Simulation summary

AM05 run on Bi₂WO₆ (space group P4₂/mnm), Hᵢ⁰, 36-atom supercell (remark: doubtful: differences from other cells or methods may come from unequal k-meshes, smearings or other settings) finished: max. atomic spin moment m_s = 0.307 μB
vdW-DF-cx run on MoIr2Rh (space group Cmcm), Ni substituting for Rh, 1 in 8 (remark: doubtful: it includes the strain energy of another functional's geometry) finished: substitution energy = 0.45 eV
HSE03 run on Ti3AlC (space group R-3m), Bi substituting for Ti, 1 in 21 finished: density of states within about 0.4 eV of the Fermi energy = 0.565 states/eV per atom
r²SCAN run on SnS (space group P21/m), Se substituting for S, 1 in 16 (remark: doubtful: it includes the strain energy of another functional's geometry) finished: substitution energy = 0.13 eV
r2SCAN+D3(BJ) run on W₂TiMoS₈ (space group Pmm2), P(S) (next to 2 Mo and 1 W), 1 in every 32 substituted finished: substitution energy = 1.91 eV
r2SCAN+SOC run on Zr₅Pb₃ (space group P6₃/mcm), Hf(Zr) (8-fold site), 1 in every 20 substituted (remark: doubtful: it includes the strain energy of another functional's geometry) finished: substitution energy = 0.38 eV
HSE06 run on CaMnF₆ (space group C2/m) finished: shortest interatomic contact = 1.798 Å
LDA run on TiNb2Mo3 (space group Cmm2), (010) surface, 9.0 Å film (remark: doubtful: it includes the strain energy of another functional's geometry) finished: surface energy per unit area = 2.87 J/m^2
LDA run on ordered InP₀.₅As₀.₂₅Sb₀.₂₅ (space group P3m1), Ge(In) (next to 3 P and 1 Sb), 1 in every 16 substituted (remark: doubtful) finished: net μ_spin per cell = 0.434 μB, max. atomic spin moment m_s = 0.053 μB
r²SCAN run on SrSnTeO6 (space group P312), Ge substituting for Sn, 1 in 6 finished: substitution energy = 0.01 eV
PET-MAD-S 1.6 (machine-learned potential) run on RuPd₃Si₄ (space group Pm) finished: E_form = -0.55 eV per atom
r2SCAN+SOC run on ordered VW₂.₅Mo₂.₅ (space group C2/m), Vac(Mo)⁰ (site 3 of 3), pure-element reservoirs, 36-atom supercell (remark: doubtful: it includes the strain energy of another functional's geometry) finished: formation energy = 4.01 eV
PBEsol run on Au₃Zn₈ (space group C2/m) finished: cell volume per atom = 14.6 Å³/atom
r2SCAN+SOC run on ordered Hf₀.₆Ti₀.₄C (space group C2/m), Ag(Ti), 1 in every 6 substituted (remark: doubtful: it includes the strain energy of another functional's geometry) finished: substitution energy = 7.15 eV
PET-MAD-S 1.6 (machine-learned potential) run on Ti4AgAl5 (space group P4/mmm) finished: bulk modulus = 107 GPa
r2SCAN+rVV10 run on CrSCl (space group Pmmn), two-dimensional crystal, 1L nanosheet finished: EA = 5.68 eV